Calculated properties

Task: estimate the DFT-HSE06 result for Zr4AlB7 (P-6m2) (remark: doubtful: the cell and its end members may not have kept one structure).
Answer: mixing enthalpy with respect to P6/mmm ZrB2 and P6/mmm ZrAl2 165.9 meV/atom

Task: estimate the DFT-r2SCAN result for Zr4Al5B3 (P-6m2, hexagonal) (remark: doubtful: the cell and its end members may not have kept one structure).
Answer: mixing enthalpy with respect to P6/mmm ZrB2 and P6/mmm ZrAl2 272.1 meV/atom

Q: What does DFT-r2SCAN give for Zr4Al7B (P-6m2, hexagonal) (remark: doubtful: the cell and its end members may not have kept one structure)?
A: The mixing enthalpy with respect to P6/mmm ZrB2 and P6/mmm ZrAl2 is 155.9 meV/atom.